DFT results

| Compound | Symmetry | System | Functional | Result |
|---|---|---|---|---|
| Al3AuSr | I4mm | spin-orbit: if heavy | the bands' velocities (r²SCAN, with PBEsol's spin-orbit correction) | unscreened plasma frequency (r2SCAN, spin-orbit corrected where applicable) 5.30 eV |
| β-PbO | Pbcm | gap: G0W0, wavelength: 248, period: 100, width: 30, height: 150 | r²SCAN with the gap of G0W0 from r²SCAN, with independent particles | film n at 248 nm 3.03; film extinction coefficient at 248 nm 1.32 |
| Ga2AgAsS2 | P-4m2 | bands: hse06, direction: fastest, kelvin: 300, field: 100, length: 50 | ensemble Monte Carlo (on r²SCAN's valleys corrected by HSE06) | electron v_d,max 1.88 10⁷ cm/s; field strength at which the electron drift velocity rises to 90% of its maximum 17 kV/cm; electron peak-velocity field 24 kV/cm; drop in electron drift velocity from its peak to its value at twice the peak field 28 %; electron drift velocity v_d at E = 100 kV/cm 0.94 10⁷ cm/s; average electron energy at 100 kV/cm 0.646 eV |
| AlZr6N8 | P3m1 | - | r²SCAN, for the best-conducting or the mean polarisation | first plasmon energy E_p (best-conducting or mean polarisation) 2.01 eV |
| PbPa2C | R-3m | - | r²SCAN, intrinsic part, bands filled at 300 K | r²SCAN intrinsic SHC for a spin current polarized along its flow direction 353 ħ/e S/cm; intrinsic spin Hall conductivity calculated with r²SCAN -456 ħ/e S/cm |
| Sc4TiTaMo4C10 | R3m | - | r2SCAN | bulk elastic modulus 261 GPa |
| delafossite RhCuO2 | R-3m | - | HSE06 | magnetic moment 0.00 μB/atom |
| Ta7LuO19(10-11) | P-6c2 | - | r2SCAN | E_surf 1.41 J/m^2 |